Calculated properties

M'-type DyTaO4 by DFT (PBEsol) -> shortest distance from Dy to its first shell of neighbours 2.282 Å, longest distance from Dy to its first shell of neighbours 2.505 Å